Computed values

In experiments on undoped Li2CoSnS4 (monoclinic, Pc), the band gap is 2.42 eV. With HSE06, we obtain for Ni substituting for Li (site 2 of 2) in Li2CoSnS4 (space group Pc) (1 in 8) a calculated largest energy gap near the Fermi level of 1.806 eV, a calculated HOMO-LUMO gap of 1.806 eV, a total spin moment per cell of 13 Bohr magnetons and a largest local spin magnetic moment μ_spin of 2.588 Bohr magnetons. Calculations on a Pb atom occupying an Ag lattice site (PbAg) in La₄Pt₃Ag (space group Pmm2) (substituted fraction x = 1/4) with HSE03 yield a near-Fermi-level density of states (DOS, window half-width ≈ 0.4 eV) of 0.664 states/eV per atom. With HSE06, we obtain for HfZr3Nb2V2N8 (space group P1) an atomic volume of 10.9 Å3/atom. With r2SCAN, we obtain for a P atom occupying a B lattice site (PB) in Ru₇B₃ (space group P6₃mc) (substituted fraction x = 1/12) a ΔE_sub of 0.08 eV. With HSE06, we obtain for RbLiPdF₆(11-20) surface (space group P312) (film thickness 10.5 Å) a specific surface energy of 0.85 J/m^2. Calculations on RbNa₂Bi(100) surface (space group Pmmn) (film thickness 10.9 Å) with r2SCAN yield an E_vac − E_VBM of 3.25 eV. With N12, we obtain for Zr₈AlIn₃ (space group Imm2) an atomic volume of 21.5 Å3/atom. Calculations on a neutral vacancy on the As sublattice (VAs) in Ca₂AlGeAs (space group P-1) (30 atoms per supercell, pure elements as reference) with HSE06 (remark: doubtful: it includes the strain energy of another functional's geometry) yield a defect formation energy of 3.21 eV. Calculations on K₄NaLiB₂P₄ (space group Cm) with PBEsol yield an atomic volume of 25.1 Å3/atom. Calculations on a Si atom occupying a Sb lattice site (SiSb) in Ca₃InNSb₂ (space group Immm) (substituted fraction x = 1/10) with HSE06 yield a ΔE_sub of 2.28 eV. With SOGGA, we obtain for a neutral vacancy on the Ga sublattice (VGa) (site 4 of 5) in a sheet of InGa₅TeSe₅ (supercell size: 36 atoms) (remark: doubtful) a vacuum work function of 5.27 eV. Calculations on Na₄UO₅(001) surface (space group I4/m) (film thickness 6.9 Å) with r2SCAN+rVV10 yield an EA of 2.19 eV. With HSE06, we obtain for a neutral vacancy on the Cu sublattice (VCu) (site 2 of 2) in Ti₄AgCu₃Al₄ (space group Amm2) (supercell size: 36 atoms) a near-Fermi-level density of states (DOS, window half-width ≈ 0.4 eV) of 0.377 states/eV per atom, a spin polarization around the Fermi energy of -0.53 %, a total spin moment per cell of 17.82 Bohr magnetons and a largest local spin magnetic moment μ_spin of 1.346 Bohr magnetons. With PBEsol, we obtain for a neutral I interstitial (Iᵢ) in Sr₂TlInI₆ (space group R3) (supercell size: 30 atoms) a total spin moment per cell of 0.983 Bohr magnetons and a largest local spin magnetic moment μ_spin of 0.271 Bohr magnetons. With PBEsol, we obtain for a Sn atom occupying a Ge lattice site (SnGe) (site 2 of 3) in BaSrGe₃ (space group C2/c) (substituted fraction x = 1/18) a ΔE_sub of 0.06 eV. Calculations on a neutral Zr vacancy in ZrCuSiP (space group P4/nmm) (32-atom cell, from the pure elements) with r2SCAN+rVV10 (remark: doubtful: it includes the strain energy of another functional's geometry) yield a defect formation energy of 5.13 eV.